DFT results

DD-PBE0 on HSE06 geometries gives a N dopant on an O site (N_O) in rutile SnO2 (Q = +3, S = 1, ~C1) (remark: this charge is never the stable one) a net spin on all the N atoms of 1.25 electrons, a net spin on all the O atoms of 0.70 electrons and a net spin on all the Sn atoms of 0.05 electrons.
HSE06 on r²SCAN+rVV10 geometries gives an isolated slab with 7 metal-atom layers built from bulk ferroelectric Pca21 HfO2 in the (100) orientation (uncapped clean surfaces, c-axis polar) (remark: this method missed its lab check; the k-mesh can miss a band edge) an ionisation energy (from the bulk band edge, mean of both faces) of 8.80 eV.